crystal  space group  method  shear modulus [GPa]  Young's modulus [GPa]
MgIrAl2  P4/mmm  r²SCAN+rVV10  45  118
In3AsSe3  Pmn21  r²SCAN+rVV10  15  40
CsNi3Ge2Si2  R-3m  r²SCAN+rVV10  29  71
KLi2VTe4  I-42m  r²SCAN+rVV10  7  20
Ag2BeSiS4  Pc  r²SCAN+rVV10  24  65
CsAlO(TeO3)  Pna2_1  r2SCAN  13  30
Sr8PtBi5  I-4  r²SCAN+rVV10  14  36
BaLuYSn2Se  Pmmn  r²SCAN+rVV10  28  74